Simulation summary

We ran r2SCAN on LuTaN2O (Ima2) and found that its transverse sound velocity v<sub>t</sub> of the polycrystalline aggregate is 3.178 km/s and its Debye temperature from elastic constants is 459.8 K.

We ran HSE06 on Cd2HfZn3 (P4/mmm) (on the lattice of Mg2HfZn3) (remark: without LO-TO splitting) and found that its maximum zone-center phonon frequency (no LO-TO splitting) is 166 cm⁻¹.

When P (P2/m) (+1% uniaxial strain along [010]) is calculated with r2SCAN+D3(BJ), the longest center-to-vertex distance in the P coordination polyhedron is 2.247 Å and the ⟨ε<sub>⊥</sub>⟩ is -0.401 %.

When lithium monosilicide (LiSi) (P3m1) is calculated with r2SCAN+D3(BJ), the near-Fermi-level density of states (DOS, window half-width ≈ 0.2 eV) is 0.080 states/eV per atom.